## La2ScZrAs4 (#10)
r2SCAN results
reflectance (450 nm): 38 %
reflectance (550 nm): 40 %
reflectance (633 nm): 40 %
reflectance (650 nm): 40 %

## HfNbZn (Amm2)
r2SCAN results
reflectance (450 nm): 55 %
reflectance (550 nm): 53 %
reflectance (633 nm): 54 %
reflectance (650 nm): 54 %